Calculated properties

According to r2SCAN meta-GGA, VCrCo2 (P4/mmm) has a Cr–Co nearest-neighbor distance of 2.48 Å and a V–Co nearest-neighbor distance of 2.48 Å.

According to r2SCAN meta-GGA, RuPu3Rb2O12 (P2) has a Ru–O nearest-neighbor distance of 1.84 Å, a Pu–O nearest-neighbor distance of 1.95 Å and a Rb–O nearest-neighbor distance of 3.02 Å.

According to r2SCAN meta-GGA, Pt12CrMg3 (P4/mmm) has a Cr–Pt nearest-neighbor distance of 2.74 Å, a dNN(Pt–Pt) of 2.74 Å and a Mg–Pt nearest-neighbor distance of 2.76 Å.

At the r2SCAN meta-GGA level, Ga4Rh2RuCa (R-3m) shows a Rh–Ga nearest-neighbor distance of 2.50 Å, a Ru–Ga nearest-neighbor distance of 2.53 Å and a Ca–Ga nearest-neighbor distance of 3.09 Å.

According to r2SCAN meta-GGA, Ag3IF2 (C2/m) has an Ag–F nearest-neighbor distance of 2.31 Å and an Ag–I nearest-neighbor distance of 2.78 Å.

According to r2SCAN meta-GGA, ZrCeLiN3 (P21/m) has a Li–N nearest-neighbor distance of 2.01 Å, a Zr–N nearest-neighbor distance of 2.12 Å and a Ce–N nearest-neighbor distance of 2.21 Å.

At the r2SCAN meta-GGA level, Pt4CuZn3 (I4/mmm) shows a Pt–Cu nearest-neighbor distance of 2.65 Å and a Pt–Zn nearest-neighbor distance of 2.65 Å.

At the r2SCAN meta-GGA level, Rh4La2P3 (I-4m2) shows a Rh–P nearest-neighbor distance of 2.30 Å and a La–P nearest-neighbor distance of 3.09 Å.